AuPb4 in Ccce (+1.8% shear strain between [100] and [001]) was studied in PBEsol, where its mean distance to the nearest neighbour equals 2.934 Å, its shortest distance from Au to its first shell of neighbours equals 2.926 Å and its longest distance from Au to its first shell of neighbours equals 3.009 Å.
Within rev-vdW-DF2, NbWTe4 in P-6m2 (+2% biaxial strain in the (0001) plane, other dimensions held) is found to have a mean distance to the nearest neighbour of 2.785 Å, a shortest distance from W to its first shell of neighbours of 2.763 Å and a longest distance from W to its first shell of neighbours of 2.763 Å.
MgZn3GeO6 in R3m (on the lattice of MgZn3SnO6) was studied in PBE, where its mean distance to the nearest neighbour equals 2.025 Å and its mean distance from the Ge site to its 7 nearest neighbours equals 2.116 Å.
Within PBEsol, Ca2TiMoO6 in P4/mmm (on the lattice of Ca2TiMnO6) is found to have a mean distance to the nearest neighbour of 2.020 Å and a mean distance from the Mo site to its 6 nearest neighbours of 1.899 Å.
W2Ta3 in Fmmm (on the lattice of W2Mo3) was studied in r²SCAN, where its mean distance to the nearest neighbour equals 2.697 Å and its mean distance from the Ta site to its 8 nearest neighbours equals 2.752 Å.
Within r²SCAN, La2YAl3O9 in P-3m1 (+1.6% uniaxial strain along [11-20], other dimensions held) is found to have a mean distance to the nearest neighbour of 2.032 Å, a shortest distance from O to its first shell of neighbours of 1.876 Å and a longest distance from O to its first shell of neighbours of 1.895 Å.
Within PBEsol, NiRhCo2 in P3m1 (on the lattice of RuRhCo2) is found to have a mean distance to the nearest neighbour of 2.488 Å and a mean distance from the Ni site to its 12 nearest neighbours of 2.583 Å.
Cs2InCuO2 in C2/m (on the lattice of Cs2AgCuO2) was studied in PBEsol, where its mean distance to the nearest neighbour equals 2.229 Å and its mean distance from the In site to its 2 nearest neighbours equals 2.296 Å.